[rMS-RPBEl] TiV6Ga (No. 38) (remark: doubtful: it includes the strain energy of another functional's geometry): E_form = -0.10 eV atom⁻¹